Calculated properties

| Formula | Symmetry | Case | Method | Separation between the cobalt atom and each of its 4 nearest carbon atoms [Å] | Stretching force constant between cobalt and each of its 4 nearest carbon atoms [eV/Å²] |
|---|---|---|---|---|---|
| 3C-carborundum | F4̄3m | Co(Si), charge +1 | r2SCAN | 1.88 | 8.7 |